Simulation summary

Y3ScIr4 in P4/mmm
functional: GGA-PBEsol
remark: doubtful
intrinsic resistivity at 300 K: 3.3 micro-ohm cm

D019 Ti3In in P63/mmc
functional: GGA-PBEsol
intrinsic resistivity at 300 K: 69.5 micro-ohm cm

ZrMoZn4 in F-43m
functional: GGA-PBEsol
intrinsic resistivity at 300 K: 41.2 micro-ohm cm

tetragonal MgCo2B2 in I4/mmm
functional: r²SCAN
intrinsic resistivity at 300 K: 11.1 micro-ohm cm

orthorhombic Ca2PdCuAl4 in Amm2
functional: GGA-PBEsol
intrinsic resistivity at 300 K: 17.0 micro-ohm cm

MgZrZn in P4/nmm
functional: r²SCAN
intrinsic resistivity at 300 K: 30.4 micro-ohm cm

delta-YH2
functional: GGA-PBEsol
intrinsic resistivity at 300 K: 12.8 micro-ohm cm

tetragonal YTaGe in P4/nmm, on the lattice of YZrGe
functional: GGA-PBEsol
intrinsic resistivity at 300 K: 74.0 micro-ohm cm

tetragonal CaPt3B in P4mm
functional: r²SCAN
intrinsic resistivity at 300 K: 18.8 micro-ohm cm

rhombohedral Ge3C in R3m, -2.25% uniaxial strain along [11-20]
functional: GGA-PBEsol
intrinsic resistivity at 300 K: 52.2 micro-ohm cm

Au5AgGa in P4/mmm
functional: r²SCAN
intrinsic resistivity at 300 K: 7.6 micro-ohm cm

tetragonal CaMgPd6 in P4/mmm
functional: r²SCAN
intrinsic resistivity at 300 K: 13.1 micro-ohm cm

orthorhombic YRhZn in Cmcm
functional: r²SCAN
intrinsic resistivity at 300 K: 25.0 micro-ohm cm

orthorhombic Zr3WN4 in Pmm2
functional: r²SCAN
intrinsic resistivity at 300 K: 47.5 micro-ohm cm

hexagonal WB4 in P63/mmc
functional: GGA-PBEsol
intrinsic resistivity at 300 K: 11.8 micro-ohm cm

orthorhombic Nb4CN3 in Amm2
functional: GGA-PBEsol
intrinsic resistivity at 300 K: 16.9 micro-ohm cm

monoclinic ZrTi3Si4 in Pm
functional: GGA-PBEsol
intrinsic resistivity at 300 K: 21.1 micro-ohm cm

hexagonal MoRuGe in P-6m2
functional: r²SCAN
intrinsic resistivity at 300 K: 14.4 micro-ohm cm

tetragonal Hf2CuIn in P4/mmm
functional: r²SCAN
intrinsic resistivity at 300 K: 60.9 micro-ohm cm

tetragonal Pd3Cu in I4/mmm
functional: r²SCAN
intrinsic resistivity at 300 K: 15.3 micro-ohm cm

cubic HfTiMoPd in F-43m
functional: GGA-PBEsol
intrinsic resistivity at 300 K: 11.1 micro-ohm cm

hexagonal Y3PdAl3Ge2 in P-62m
functional: r²SCAN
intrinsic resistivity at 300 K: 55.0 micro-ohm cm

hexagonal TaVN2 in P-6
functional: r²SCAN
remark: doubtful
intrinsic resistivity at 300 K: 63.3 micro-ohm cm

tetragonal TiZn2Ge in P4/mmm
functional: GGA-PBEsol
intrinsic resistivity at 300 K: 9.5 micro-ohm cm